DFT results

## amorphous In-Ga-Zn oxide (In:Ga:Zn = 1:2:1), O atom (bonded to 2 Ga and 1 Zn; 2.70 Å from the defect) at an O vacancy (charge +2; the missing O was bonded to 1 In and 2 Ga; nearest metals In at 1.8 Å, Ga at 2.1 Å, Ga at 2.9 Å, Zn at 3.2 Å and Ga at 3.3 Å)
HSE06 on r2SCAN geometries results
remark: such values missed their lab check; a learned potential made the glass
NQCC C_Q for ¹⁷O: 5.49 MHz

## Al7BN8 in Cm, monoclinic, Zn on the B site, an ordered alloy
DD-RSH-CAM results
remark: a lower state may be missing; this method missed its lab check on levels
PL FWHM (300 K, electron capture, initial charge 0): 0.62 eV

## a-Si₃N₄ with 4.3 NH₂/nm² and 4.3 NH/nm², reaction N-H* + Ru(EtCp)2 → N-Ru(EtCp)* + EtCpH (Ru(EtCp)2 = bis(ethylcyclopentadienyl)ruthenium) at a full inhibitor layer of pivalic acid (bound by tBuCOOH + NH2* → C5H9O2* + NH3; 3.4 per nm²), less one molecule per cell,, 1.16 nm² cell
r2SCAN+rVV10 results
remark: one patch of a glass that a learned potential made; the slab has a lower form
transition-state Bader charge of the reacting N atom: -1.59 e
transition-state Bader charge of the reacting H atom: 0.34 e
transition-state Bader charge of the reacting Ru atom: 0.77 e
transition-state Bader charge of the reacting C atom: -0.13 e

## Si–F bond cleavage in SiF₃-F by H₃PO₄ in aqueous solution, 3 further explicit waters, etchant at 1 mol/L, associative path
ωB97M-V/SMD//B3LYP-D4 results
remark: this method missed its lab check
ΔG of the reactant complex vs. separated reactants (25 °C): 29.6 kJ mol⁻¹
Gibbs energy of activation for TS1 measured from the separated reactants (Si-O formation and H transfer, 25 °C): 36.9 kJ mol⁻¹
free energy of intermediate 1 (adduct) at 25 °C with respect to the separated reactants: -8.4 kJ mol⁻¹
Gibbs energy at 25 °C of the second transition state, where the silicon–oxygen bond forms, referenced to infinitely separated reactants: 7.0 kJ mol⁻¹
second-intermediate free energy referenced to the free reactants (adduct, 25 °C): -20.9 kJ mol⁻¹
G_rel of the 3rd TS (Si–F bond scission with H transfer, T = 25 °C, zero at isolated reactants): 36.1 kJ mol⁻¹

## α-AlF3(01-12) at its fivefold site, ligand transfer F* + TiCl4 → Cl* + TiFCl3, which hands Cl to a top Al atom (originally bonded to 5 F), 1.92 nm² cell
r2SCAN+rVV10 results
remark: the saddle may be that of another motion
transition-state Bader charge of the reacting Al atom: 2.63 e
transition-state Bader charge of the reacting F atom: -0.76 e
transition-state Bader charge of the reacting Ti atom: 2.11 e
transition-state Bader charge of the reacting Cl atom: -0.81 e

## reaction Co(iPr-dad)2* → Co(iPr-dad)* + iPr-dad* on Si-terminated CoSi2(111), iPr-dad: 1,4-diisopropyl-1,4-diazabutadiene
r2SCAN+rVV10//rev-vdW-DF2 results
remark: this method puts whole depositions too far uphill
energy of reaction with all species adsorbed separately: -3.72 eV

## amorphous SiO₂ with 4.1 OH groups/nm², C atom (in C2H6HfO2; bonded to 3 H and O; 0.9 Å above the adsorbate-free surface's top heavy atom) of the adsorbed product of the step O-H* + O-Hf(OMe)3* → (O)2Hf(OMe)2* + MeOH (earlier: Hf(OMe)4 monomer binds at O-H and loses OMe as MeOH), coverage 0.69 per nm²
r2SCAN ΔSCF on r2SCAN+rVV10 geometries results
remark: not checked against measurements; one small patch, and a learned potential made the glass; the surface is metastable, as it has a lower form; the product may have lower forms
C 1s BE shift referenced to C with 3 H and one O as bonded neighbours in Hf(OMe)4 vapour: 0.60 eV
initial-state part of the C 1s shift (relative to C bonded to 3 H and O in gaseous Hf(OMe)4): 1.25 eV
final-state (screening) part of the C 1s shift (relative to C bonded to 3 H and O in gaseous Hf(OMe)4): -0.65 eV

## amorphous form of In₂O₃, In atom (bonded to 5 O; 3.99 Å from the defect) at interstitial H (charge +1; as a hydroxyl; nearest metals In at 2.5 Å, In at 2.5 Å, In at 2.7 Å, In at 2.8 Å and In at 2.9 Å)
DFT (r2SCAN) results
remark: not checked against measurements; a learned potential made the glass; without the cell's charged background, about 0.2 eV higher per unit of positive charge; with the core hole its sign may differ
initial-state contribution to the In 1s binding energy shift from the average over In atoms in the defect-free film: 0.18 eV
initial-state In 1s core-level binding energy shift relative to the same atom in the defect-free structure: 0.17 eV

## a-In–Ga–Zn–O with cation ratio In:Ga:Zn = 2:3:1, O atom (bonded to 2 In and 1 Ga; 3.23 Å from the defect) at an O vacancy (charge +2; the missing O was bonded to 1 In and 2 Ga; nearest metals Ga at 2.2 Å, In at 2.3 Å, Ga at 2.4 Å, Ga at 3.4 Å and Zn at 3.5 Å)
LAK on r2SCAN geometries results
remark: such values missed their lab check; a learned potential made the glass
NQCC C_Q for ¹⁷O: 4.34 MHz

## single Ru adatom on the Cu(111) surface alloy with 25 at.% Zn in the outermost layer
r2SCAN+rVV10 results
remark: the added element's arrangement is assumed
shortest distance to an Cu atom at the transition state of the lowest-barrier hop: 2.36 Å
Δz from the clean surface's topmost atom, at the saddle point of the hop with the lowest activation energy: 1.75 Å
net atomic charge from Bader analysis at the saddle of the easiest hop: 0.00 e
adatom local spin magnetic moment, magnitude, by Hirshfeld analysis at the saddle of the minimum-barrier hop: 2.30 μB

## O-site N dopant in a-InGaZnO₄ (270 K/ps quench), at an O site originally bonded to Zn at 2.00 Å, Zn at 2.00 Å, In at 2.09 Å, Ga at 2.26 Å
hybrid DFT (HSE06) results
remark: a learned potential made the glass; not checked against measurements, and a related check on crystals missed; a single hole may be bound too weakly; one site in one model; includes a lasting rearrangement of the glass
effective correlation energy U_eff: -0.06 eV

## an O vacancy in amorphous In-Ga oxide (In:Ga = 1:2), 180-atom sample no. 2
r2SCAN + transition-state theory results
remark: a learned potential made the glass; not checked against measurements; corrected for the glass's own relaxation
activation energy Ea for diffusion of the defect with charge +2 between 100 and 400 °C: 1.40 eV
lg(D0 / cm² s⁻¹), charge state +2, Arrhenius fit over 100–400 °C: -1.2

## H–La pair (neutral atoms, isolated), lowest electronic state found
scalar-relativistic r2SCAN results
relative energy E_rel of the second-lowest vs. the lowest electronic configuration found at 1.4 Å: 0.09 eV
relative energy E_rel of the second-lowest vs. the lowest electronic configuration found at 1.5 Å: 0.18 eV
relative energy E_rel of the second-lowest vs. the lowest electronic configuration found at 1.6 Å: 0.24 eV

## AlCl(NH₂)₂ → AlCl(NH₂) + NH₂ (gas phase)
CCSD(T)//ωB97X-D3(BJ) results
remark: not checked against measurements
bond strength (BDE, 0 K): 4.60 eV

## gaseous WCp(CO)⁺, triplet, cation of: carbonyl(cyclopentadienyl)tungsten
ωB97X-D3(BJ) results
center-to-ligand d_min(W–C): 2.021 Å
maximum W–C distance (central atom to ligand): 2.332 Å
C–W–Ct angle (Ct = cyclopentadienyl centroid): 114 degrees

## reaction Ru(tmm)* + O* → Ru(CH2C(CH)CH2)* + OH* on Ru(10-11), tmm: trimethylenemethane
optB88-vdW//rev-vdW-DF2 results
remark: this method puts whole depositions too far uphill
energy of reaction with all species adsorbed separately: 0.39 eV

## zb-AlN:Lu with Lu on 50% of cation sites, stress-free, one quasi-random Al24Lu24N48 cell
DFT-PBEsol results
remark: not checked against measurements
a-axis length: 4.725 Å

## interstitial C at the (211) twin boundary in C11b WSi2, one solute atom per 0.85 nm²
DFT (r2SCAN) results
remark: not checked against measurements
most negative segregation energy from an interstitial site in bulk WSi₂ (negative if segregation is favoured): -2.89 eV

## gas-phase reaction SnPh4 → SnPh3 + Ph
PBE0-D3(BJ) results
remark: not checked against measurements
bond dissociation enthalpy (BDE) at 298 K: 321.6 kJ mol⁻¹
entropy change of the reaction at 298 K and 1 bar: 193 J/(mol K)

## interstitial H at the Σ3 (111)[1-10] symmetric tilt grain boundary in bcc Mo, one H atom per 0.17 nm² of boundary, pulled along its normal at 0 K with the lateral lattice held, 30-site bicrystal 4.5 Å across at its narrowest with boundaries 14 Å apart, strain counted from the clean bicrystal's length, tension positive
DFT-PBEsol results
axial stress at an applied strain of 16.5%: 34.2 GPa

## bare monoclinic HfO2(001), surface O atom (bonded to 2 Hf; level with the adsorbate-free surface's top heavy atom) beside intact adsorbed pyridine, coverage 0.95 per nm²
r2SCAN+rVV10 results
remark: the surface is metastable, as it has a lower form; a bond of the surface opens
shortest O-Hf bond distance: 1.94 Å
d_max(O–Hf): 2.01 Å

## gas-phase dissociative ionization e⁻ + SnH3(NEt2) → SnH2(NEt2) + H⁺ + 2 e⁻
ωB97M-V//ωB97X-D3(BJ) results
remark: not checked against measurements
thermochemical threshold Eth(0 K): 16.48 eV

## Ni(dmap)2 adsorbed on Ni(111), dmap: 1-dimethylamino-2-propoxide
r2SCAN+rVV10//rev-vdW-DF2 results
remark: the same calculation in rev-vdW-DF2 missed its lab check
energy of adsorption (negative = exothermic): -2.98 eV
formation energy w.r.t. Ni(s) + CH₄(g) + H₂O(g) + NH₃(g) + H₂(g): 7.85 eV

## tetragonal ZrO₂:Ti (P42/nmc, Ti at 18.8% of cations), stress-free, one quasi-random Zr26Ti6O64 cell
DFT (LDA) results
remark: not checked against measurements; the tetragonal cell is distorted, and is tetragonal only on average
shortest pseudocubic lattice parameter: 4.993 Å
median of the three pseudocubic lattice parameters: 4.994 Å
length of the longest pseudocubic cell edge: 5.143 Å